polar orthorhombic (Pca21) HfO2, (111) film at +2% biaxial strain, single domain, axis 1 the long one and 3 along the polarization as counted from fluorite / LDA (remark: not checked against measurements) / piezoelectric tensor element e33: -1.36 C/m² / piezoelectric tensor element e31: -1.86 C/m² / piezoelectric tensor element e32: -1.46 C/m² / piezoelectric tensor element e15: -0.30 C/m² / piezoelectric tensor element e24: 0.73 C/m²